Calculations on monoclinic ZnAs2F8 (C2/c) with r2SCAN+rVV10 yield a mean electron mass of 1.20 m_e.
With r2SCAN shifted to the HSE06 gap, we obtain for hexagonal MnNa2H9 (P-62m) a refractive index at long wavelengths of 1.81, an electronic permittivity of 3.27, a refractive index at 589 nm of 1.84, a birefringence at long wavelengths of 0.001, a birefringence at 589 nm of 0.000 and a Abbe number of 33.
With DFT-r2SCAN, we obtain for rhombohedral ZnRu2NiSc4 (R-3m) a width of hyperbolic range of 0.00 eV and a mean interband ε2 from 800 to 2500 nm of 43.
Calculations on monoclinic Sr2LiAtO6 (C2/m) with DFT-r2SCAN yield an electrons per atom (filled shells, At 6p) of 1.5, a band centre from the valence band top (filled shells, At 6p) of -5.09 eV, an electrons per atom (filled shells, O 2p) of 5.1 and a band centre from the valence band top (filled shells, O 2p) of -1.64 eV.